{"formula": "Hf₂Zr₅C₇", "sg": "R3̄m, #166", "case": "V_C× (site 3 of 4), 42-atom simulation cell, with respect to the elemental phases", "xc": "HSE06", "remark": "doubtful: it includes the strain energy of another functional's geometry", "formation enthalpy [eV]": 0.76}
{"formula": "SnSSe", "sg": "C2/m, #12", "case": "nanosheet, 2 ML", "xc": "optB86b-vdW", "calculated direct band gap [eV]": 0.962}
{"formula": "Nb₅S₂ (110) surface", "sg": "I4/mmm, #139", "case": "9.5 Å slab", "xc": "r²SCAN", "specific surface energy [J m⁻²]": 1.55}
{"formula": "Y₅Sn₃ (101) surface", "sg": "I4/mcm, #140", "case": "10.8 Å slab", "xc": "optPBE-vdW", "density of states within about 0.2 eV of the Fermi energy [states/eV per atom]": 1.106}
{"formula": "NbO₂I", "case": "nanosheet", "xc": "HSE06", "ionization potential (IP) [eV]": 6.31}
{"formula": "Cd₈S₄SeTe₃", "sg": "P1, #1", "case": "Se_S× (site 3 of 4), 32-atom supercell", "xc": "B3LYP", "calculated widest gap in the density of states around EF [eV]": 1.326, "calculated energy gap between occupied and unoccupied states [eV]": 1.326}
{"formula": "zirconium titanate (110) surface", "sg": "I4₁md, #109", "case": "4.7 Å slab", "xc": "rigid-ion Morse (force field)", "specific surface energy [J m⁻²]": 2.06}
{"formula": "Pd₃AsSe", "sg": "C2/m, #12", "xc": "PBEsol", "remark": "without LO-TO splitting", "highest Γ-point phonon frequency [cm^-1]": 274}